First-principles data

Formula, Space group, Theory, Formation energy from the elements [eV/atom], experiment
trirutile V₂WO₆, -, r²SCAN, -2.54, -
Mo2O3, R-3c, HSE06, -1.70, -
ScNiIn, Pmma, r²SCAN, -0.53, -
Mg₃Te₂Se, Cc, r2SCAN+rVV10, -1.16, -
YTaC₂, R3̄m, r²SCAN, -0.62, -
ThOs₂Al₂B, P4/mmm, r²SCAN, -0.58, -
Sb₂TeS₅, Cmcm, HSE06+D3, -0.03, -
Sc2InS4, C2, r²SCAN, -1.71, -
Ca₂SnGeN₄, Pmn2₁, r²SCAN, -0.61, -
Ba₂ZnN₂, I4/mmm, rev-vdW-DF2, -0.60, -
Ge3Se4, C2/m, r²SCAN, -0.14, -
Cs₂WSe₄, Pnma, r2SCAN+rVV10, -1.04, -
Zn₂InGaO₅, P6₃/mmc, HSE06, -1.69, -
Zr₂RhCu, P2₁/m, r²SCAN, -0.53, -
NbSn₂, Fddd, r²SCAN, -0.11, -
KCOF₃, P2₁/c, HSE06+D3, -2.13, -
ZrSe5, Cmcm, optB86b-vdW, -0.71, -
Ag₂CuMnO₄, P2/m, r2SCAN+U, -1.03, -
Zn₅SeS₄, I4̄m2, HSE06, -0.95, -
Sc₂CS, R3̄m, r²SCAN, -1.55, -
Cu₂TeSe₃, Cc, HSE06, -0.14, -
triclinic NiV₂O₆, -, r²SCAN, -2.24, -
Th4C3, R-3m, r2SCAN+rVV10, -0.38, "ThC0.75 (alloy, Fm-3m): formation enthalpy -16.6 kcal/mol (298 K, oxygen bomb calorimetry)"
La₃RhSe₂, Immm, r²SCAN, -1.74, -